First-principles data

| compound | space group | method | result | experiment |
|---|---|---|---|---|
| BaSrTi2O6 | Fm-3m | DFT-PBE | theoretical band gap 1.75 eV | Ba0.5Sr0.5TiO3 (alloy, Pm-3m): optical gap = 3.96 eV (film) |
| ordered Hf₀.₅Ti₀.₅S₂ | Pc | PET-MAD-S 1.6 (machine-learned potential) | energy of formation -1.50 eV/atom | - |